DFT results

1. La2AsTe in P4/mmm: LDA formation energy -1.58 eV/atom
2. KLi4NBr2 in R-3m: HSE06 calculated smallest direct gap 2.127 eV, hole mass (harmonic mean over directions) 1.062 m_e, shear modulus (Hill average) 16.57 GPa, Young's modulus (Hill average) 42.04 GPa, elastic constant C11 48.76 GPa, elastic constant C12 23.68 GPa
3. Bi4As2Se3 in P-3m1: mTASK electron effective mass 0.13 m_e
4. Ba2AgAuP2 in P-6m2: PET-OMat-S (machine-learned potential) shear modulus (Hill average) 31.16 GPa, Young's modulus (Hill average) 78.75 GPa, elastic constant C11 112.9 GPa, elastic constant C12 39.68 GPa, elastic constant C13 31.69 GPa, elastic constant C33 77.84 GPa
5. SrMgO2 in P3121: PBEsol+D3 hole mass (harmonic mean over directions) 3.304 m_e, shear modulus (Hill average) 36.62 GPa, Young's modulus (Hill average) 97.48 GPa, elastic constant C11 155.8 GPa, elastic constant C12 87.03 GPa
6. YIn5O9 in Cm: PBEsol (remark: doubtful) static dielectric constant 21.3
7. chalcopyrite silver indium sulfide in I-42d, uniaxial strain ∥ [100]: +1%: HSE06 calculated smallest direct gap 1.514 eV, energy relative to the unstrained cell 0.223 meV/atom, uniaxial stress, positive in tension 0.289 GPa [measured: unstrained AgInS2 (chalcopyrite, I-42d): band gap = 1.87 eV (300 K)]
8. NaAgC2 in P4/mmm: r2SCAN hole mass (harmonic mean over directions) 0.894 m_e